Computed values

| crystal | symmetry | theory | formation energy [eV per atom] | measured |
|---|---|---|---|---|
| Lu1 Si1 Ti1 | P4/nmm | r2SCAN meta-GGA | -0.7 | - |
| Ga1 Ta1 | Pnma | r2SCAN meta-GGA | -0.3 | - |
| Nb1 Te4 Zr1 | C2/m | r2SCAN+rVV10 | -0.8 | - |
| Ge1 Ir1 Nb1 | Pnma | r2SCAN meta-GGA | -0.6 | - |
| Au1 Eu2 Pb1 | P4/mmm | r2SCAN meta-GGA | -0.8 | - |
| Hf1 Ni1 Rh2 | P4/mmm | r2SCAN meta-GGA | -0.7 | - |
| C1 N2 O2 Tm2 | P-3m1 | r2SCAN meta-GGA | -2.5 | - |
| In1 Se3 Y1 | Pnma | r2SCAN+rVV10 | -1.4 | - |
| Tl2S (thallium(I) sulfide) | P31m | r2SCAN+rVV10 | -0.4 | Tl2S (anti-CdI2 type): formation enthalpy -97 kJ/mol |
| Pt2 Rh1 | Immm | r2SCAN meta-GGA | 0.0 | - |
| Cu3 Mg2 Y3 | P63/mcm | r2SCAN meta-GGA | -0.2 | - |
| leiteite (zinc metaarsenite) | - | r2SCAN+D4 | -1.4 | - |